When VDy2O5 in P21/c is calculated with r2SCAN+U, the bulk elastic modulus is 121 GPa.

We ran r²SCAN on AgGeTeO6 in C2/c and found that its conduction-band effective mass is 3.20 mₑ.

When Co2PrB2 in I4/mmm is calculated with r²SCAN, the absorptive part of the interband relative permittivity at 0.5 eV is 18, the absorptive part of the interband relative permittivity at 0.75 eV is 21, the absorptive part of the interband relative permittivity at 1 eV is 28, the absorptive part of the interband relative permittivity at 1.25 eV is 23, the absorptive part of the interband relative permittivity at 1.5 eV is 20 and the absorptive part of the interband relative permittivity at 2 eV is 18.

When beta-ZrNBr is calculated with r2SCAN+rVV10, the average net Bader charge per Zr atom is 2.34 e, the average net Bader charge per N atom is -1.69 e and the average net Bader charge per Br atom is -0.65 e.

We ran r²SCAN on GaInCu2Pd2Hf2 in P-4m2 and found that its 4p orbital population per Ga atom (occupied states) is 2.7 and its band center ε_4p − E_F of occupied Ga states is -3.25 eV.

We ran r²SCAN on Bi3AuO7 in C2221 and found that its nearest-neighbour Au–O distance is 2.02 Å and its nearest-neighbour Bi–O distance is 2.26 Å.

We ran r²SCAN on Ce2GaAl5 in Amm2 and found that its 5d orbital population per Ce atom (occupied states) is 2.6, its band center ε_5d − E_F of occupied Ce states is -1.97 eV, its 4f orbital population per Ce atom (occupied states) is 1.1, its band center ε_4f − E_F of occupied Ce states is -0.26 eV, its 4s orbital population per Ga atom (occupied states) is 1.1 and its band center ε_4s − E_F of occupied Ga states is -6.01 eV.

We ran r2SCAN+SOC on Ti11Ba4O26 in P1 and found that its SOC-induced valence-band spin splitting is 3 meV and its conduction-band spin splitting is 0.00 meV.